{"compound": "trigonal Pb2GeS2Se", "space_group": "P3m1, No. 156", "method": "PET-OMAD-S (machine-learned potential)", "bulk modulus [GPa]": 51}
{"compound": "rhombohedral Si5C3Ge2", "space_group": "R3m, No. 160", "method": "PET-OMAD-S (machine-learned potential)", "bulk modulus [GPa]": 125}
{"compound": "orthorhombic Ga3PBiSb", "space_group": "Imm2, No. 44", "method": "PET-OMat-S (machine-learned potential)", "bulk modulus [GPa]": 47}
{"compound": "trigonal intermetallic FeMo2", "space_group": "P-3m1, No. 164", "system": "P-3m1 configuration, 67% heteroatomic pairs", "method": "PET-OMat-S (machine-learned potential)", "bulk modulus [GPa]": 208}
{"compound": "TaRhCo2", "space_group": "P4/mmm", "method": "SevenNet-0 (machine-learned potential)", "bulk modulus [GPa]": 223}
{"compound": "α-Fe", "method": "PBE", "bulk modulus [GPa]": 194, "measured": "bulk modulus = 167 GPa (α (bcc), 300 K)"}
{"compound": "trigonal NaCrS2 (sodium chromium sulfide)", "space_group": "P-3m1, No. 164", "method": "PBEsol", "bulk modulus [GPa]": 66}
{"compound": "CaAl2Si2-type BaCd2As2", "space_group": "P-3m1", "method": "PBEsol", "bulk modulus [GPa]": 51}
{"compound": "monoclinic HfTaC2 (hafnium tantalum carbide)", "space_group": "Cm, No. 8", "method": "PET-OMAD-S (machine-learned potential)", "bulk modulus [GPa]": 269}
{"compound": "tetragonal NaLaSn2O6 (sodium lanthanum tin oxide)", "space_group": "P4/mmm, No. 123", "system": "under 12 GPa", "method": "revPBE+U", "bulk modulus [GPa]": 194}
{"compound": "rhombohedral InBSb2", "space_group": "R3m, No. 160", "method": "PBE", "bulk modulus [GPa]": 50}
{"compound": "hexagonal SiSn", "space_group": "P63mc, No. 186", "method": "PET-OMat-S (machine-learned potential)", "bulk modulus [GPa]": 53}
{"compound": "AlCo", "space_group": "Pm-3m", "system": "on the lattice of TiCo", "method": "PBEsol", "bulk modulus [GPa]": 112, "measured": "unstrained AlCo (CsCl type, Pm-3m): bulk modulus = 162 GPa"}
{"compound": "hexagonal KTiAsCl2", "space_group": "P-6m2, No. 187", "method": "PET-OMat-S (machine-learned potential)", "bulk modulus [GPa]": 33}
{"compound": "BaSrZr2O6", "space_group": "P4/mmm", "method": "PBEsol", "bulk modulus [GPa]": 163}
{"compound": "cubic Laves phase LaAl2", "space_group": "Fd-3m, No. 227", "method": "r²SCAN", "bulk modulus [GPa]": 70, "measured": "bulk modulus = 69 GPa"}
{"compound": "monoclinic Y6GaAlN8 (yttrium gallium aluminum nitride)", "space_group": "C2/m, No. 12", "method": "PET-MAD-S 1.6+D3(BJ) (machine-learned potential)", "bulk modulus [GPa]": 170}
{"compound": "monoclinic Ga2Al5As7 (gallium aluminum arsenide)", "space_group": "C2, No. 5", "system": "C2 configuration, 48% heteroatomic pairs", "method": "MACE-MPA-0+D3(BJ) (machine-learned potential)", "bulk modulus [GPa]": 85}
{"compound": "orthorhombic PtPdNiSi6 (platinum palladium nickel silicide)", "space_group": "Imm2, No. 44", "method": "PET-OMat-S (machine-learned potential)", "bulk modulus [GPa]": 136}
{"compound": "tetragonal Hg2STe", "space_group": "P-4m2, No. 115", "system": "keeping the Cd2STe lattice", "method": "PBEsol", "bulk modulus [GPa]": 58}
{"compound": "trigonal B3NPAs", "space_group": "P3m1, No. 156", "method": "PET-OMAD-S (machine-learned potential)", "bulk modulus [GPa]": 177}
{"compound": "rhombohedral intermetallic Mn3Co4", "space_group": "R-3m, No. 166", "method": "MEAM (force field)", "bulk modulus [GPa]": 176}
{"compound": "monoclinic Zr3GeO8", "space_group": "C2/m, No. 12", "method": "vdW-DF2", "bulk modulus [GPa]": 170}
{"compound": "trigonal Cd2Zn2S3Se", "space_group": "P3m1, No. 156", "method": "r²SCAN", "bulk modulus [GPa]": 64}
{"compound": "rhombohedral intermetallic NiAg", "space_group": "R-3m, No. 166", "method": "EAM (force field)", "bulk modulus [GPa]": 127}
{"compound": "trigonal SnGe11 (tin germanide)", "space_group": "P3m1, No. 156", "method": "PET-MAD-S 1.6 (machine-learned potential)", "bulk modulus [GPa]": 57}
{"compound": "TlInS2-III", "space_group": "P63/mmc, No. 194", "method": "PBEsol", "bulk modulus [GPa]": 54}
{"compound": "cubic intermetallic Li3Ag", "space_group": "Fm-3m, No. 225", "method": "PBEsol", "bulk modulus [GPa]": 28}
{"compound": "monoclinic PbSi3C2Ge2", "space_group": "Pm, No. 6", "method": "SevenNet-l3i5 (machine-learned potential)", "remark": "doubtful: it relaxed to a cell whose proportions differ from the given one's by over 8%", "bulk modulus [GPa]": 101}
{"compound": "cubic SrSnO3", "space_group": "Pm-3m, No. 221", "method": "PET-OMat-S (machine-learned potential)", "bulk modulus [GPa]": 142}
{"compound": "MgZnO2", "space_group": "R3m", "method": "PBEsol", "bulk modulus [GPa]": 133}
{"compound": "tetragonal ZrTi3Nb2N6 (zirconium titanium niobium nitride)", "space_group": "P4/mmm, No. 123", "method": "PET-OMat-S (machine-learned potential)", "bulk modulus [GPa]": 263}